Computed values

We ran r2SCAN+rVV10 on (0001)-oriented wurtzite-type Al0.67Sc0.33N between Ru(0001) electrodes at zero bias (8 cation planes thick, ordered alloy with zigzag chains of the rarer cation, hcp Ru strained to fit the film, abrupt single-domain model, with 1 N added for each outermost cation at its top interface, polarized away from the top interface, planes counted from the interface that the polarization points away from) (remark: not checked against measurements) and found that its average Bader charge of the cations in cation plane 7 is 2.23 e and its average Bader charge of the cations in cation plane 8 is 2.13 e.
When a shorted capacitor of polar (Pca21) Hf0.5Zr0.5O2 (001) between W(110) electrodes (8 cation planes thick, ordered alloy, bcc W strained to fit the film, abrupt single-domain model, polarization counted from cubic fluorite, polarized from bottom to top, with one added O atom in the top electrode, one per 79 Å², neutral cell, planes counted from the interface that the polarization points away from) is calculated with r2SCAN+rVV10 (remark: not checked against measurements), the average Bader charge of the cations in cation plane 7 is 2.66 e and the average Bader charge of the cations in cation plane 8 is 2.28 e.
We ran r2SCAN+rVV10 on (001)-oriented polar orthorhombic Hf0.5Zr0.5O2 (space group Pca2_1) between short-circuited titanium-terminated TiN(111) electrodes (8 cation planes thick, ordered alloy, rock-salt TiN strained to fit the film, abrupt single-domain model, polarization counted from cubic fluorite, polarized from bottom to top, with one added H atom between cation planes 3 and 4 from the bottom, one per 79 Å², neutral cell, planes counted from the interface that the polarization points away from) (remark: not checked against measurements; the film became distorted at an interface) and found that its average Bader charge of the cations in cation plane 7 is 2.53 e and its average Bader charge of the cations in cation plane 8 is 1.95 e.
When a short-circuited Rh(111)/wurtzite Al0.67Sc0.33N(0001)/Rh(111) capacitor (8 cation planes thick, ordered alloy with zigzag chains of the rarer cation, fcc Rh strained to fit the film, abrupt single-domain model, polarized from bottom to top, with one N moved from the film's outermost layer into the electrode at the top interface, one per 83 Å², neutral cell, planes counted from the interface that the polarization points away from) is calculated with r2SCAN+rVV10 (remark: not checked against measurements), the average Bader charge of the cations in cation plane 7 is 2.22 e and the average Bader charge of the cations in cation plane 8 is 2.10 e.
We ran r2SCAN+rVV10 on a wurtzite-phase GaN(0001) capacitor with SrO-terminated SrNbO3(001) top and bottom electrodes shorted together (8 cation planes thick, cubic perovskite SrNbO3 strained to fit the film, abrupt single-domain model, planes counted from the interface that the polarization points away from) (remark: not checked against measurements; an electrode reconstructed) and found that its average Bader charge of the cations in cation plane 7 is 1.60 e and its average Bader charge of the cations in cation plane 8 is 1.09 e.
We ran r2SCAN+rVV10 on a shorted PbZr0.5Ti0.5O3-based FeCAP (P4mm phase, (001) orientation) with Rh(001) electrodes (16 cation planes thick, ending in (Zr,Ti)O2 below and PbO above, ordered alloy, fcc Rh strained to fit the film, single domain, polarized away from the top interface, planes counted from the interface that the polarization points away from) (remark: not checked against measurements; the electrode is strained by up to 6.0%; an interface reacted) and found that its average Bader charge of the cations in cation plane 7 is 1.40 e, its average Bader charge of the cations in cation plane 8 is 2.46 e, its average Bader charge of the cations in cation plane 9 is 1.40 e, its average Bader charge of the cations in cation plane 10 is 2.46 e, its average Bader charge of the cations in cation plane 11 is 1.40 e and its average Bader charge of the cations in cation plane 12 is 2.46 e.